formula	symmetry	case	functional	result	experiment
Ti₃ZrO	#221	-	r²SCAN	length of lattice vector a 4.244 Å; density 5.447 g/cm^3; average nearest-neighbor distance ⟨dNN⟩ 2.298 Å	-
Pb5CdSn2Se8	Cm	-	r²SCAN	length of lattice vector a 28.10 Å; b 4.302 Å; unit-cell parameter c 7.494 Å; density 7.424 g/cm^3; average nearest-neighbor distance ⟨dNN⟩ 2.957 Å; lattice parameter β (conventional cell) 94.93 deg	-
Ti₄CoAu₈Al₃	#123	at 8 GPa	r²SCAN	length of lattice vector a 3.028 Å; unit-cell parameter c 27.14 Å; density 12.73 g/cm^3; average nearest-neighbor distance ⟨dNN⟩ 2.693 Å; average distance from the Au site to its 13 nearest neighbors 2.857 Å	-
Cr₃Ge	#223	-1% uniaxial strain along [111]	r²SCAN	length of lattice vector a 4.532 Å; density 8.155 g/cm^3; average nearest-neighbor distance ⟨dNN⟩ 2.331 Å; shortest Ge–X distance (X in the first shell) 2.527 Å; longest Ge bond length in the first coordination shell 2.541 Å; average transverse strain 0.280 %	unstrained Cr3Ge (cubic, Pm-3n): density = 7.28 g/cm³; unstrained Cr3Ge (β-W type, Pm-3n): a = 4.623 Å
cyclohexasulfur (S)	-	at 4 GPa	HSE06+D3	length of lattice vector a 10.30 Å; unit-cell parameter c 3.886 Å; density 2.683 g/cm^3; average nearest-neighbor distance ⟨dNN⟩ 2.036 Å; shortest S–X distance (X in the first shell) 2.036 Å; longest S bond length in the first coordination shell 2.036 Å	S (epsilon rhombohedral (S6 rings), R-3) at ambient pressure: density = 2.14 g/cm³; S (rhombohedral S6, R-3) at ambient pressure: a = 10.818, c = 4.28 Å (hexagonal axes)
TiPd₂	#139	at 5 GPa	r²SCAN	length of lattice vector a 3.220 Å; unit-cell parameter c 8.612 Å; density 9.695 g/cm^3; average nearest-neighbor distance ⟨dNN⟩ 2.651 Å; shortest Ti–X distance (X in the first shell) 2.651 Å; longest Ti bond length in the first coordination shell 3.220 Å	TiPd2 (MoSi2 type, I4/mmm) at ambient pressure: a = 3.24, c = 8.48 Å
LaSH	#187	at 12 GPa	HSE	length of lattice vector a 3.855 Å; unit-cell parameter c 3.773 Å; density 5.882 g/cm^3; average nearest-neighbor distance ⟨dNN⟩ 2.456 Å; shortest H–X distance (X in the first shell) 2.226 Å; longest H bond length in the first coordination shell 2.226 Å	-
FeSbTe	#14	+1.5% uniaxial strain along [100]	HSE	length of lattice vector a 6.528 Å; b 6.333 Å; unit-cell parameter c 6.459 Å; density 8.421 g/cm^3; average nearest-neighbor distance ⟨dNN⟩ 2.506 Å; shortest Fe–X distance (X in the first shell) 2.463 Å	unstrained FeSbTe (arsenopyrite type, P21/c): density = 7.97 g/cm³ (298 K, X-ray density)
Pb₆Cd₄Se₄TeS₅	#6	-3% uniaxial strain along [100]	HSE	length of lattice vector a 7.083 Å; b 4.204 Å; unit-cell parameter c 17.37 Å; density 7.447 g/cm^3; average nearest-neighbor distance ⟨dNN⟩ 2.867 Å; shortest Cd–X distance (X in the first shell) 2.631 Å	-
Zn₂Hg₂SSe₃	#156	+2.4% biaxial strain in the (0001) plane	HSE	length of lattice vector a 4.244 Å; unit-cell parameter c 13.43 Å; density 6.346 g/cm^3; average nearest-neighbor distance ⟨dNN⟩ 2.499 Å; shortest S–X distance (X in the first shell) 2.350 Å; longest S bond length in the first coordination shell 2.592 Å	-
Sr₂CrTaO₆	#127	no spin	r²SCAN	length of lattice vector a 5.473 Å; unit-cell parameter c 8.056 Å; density 6.940 g/cm^3; average nearest-neighbor distance ⟨dNN⟩ 2.091 Å	-
BaAg₂	#191	-	GGA-PBEsol	length of lattice vector a 4.798 Å; density 6.925 g/cm^3; average nearest-neighbor distance ⟨dNN⟩ 3.010 Å	-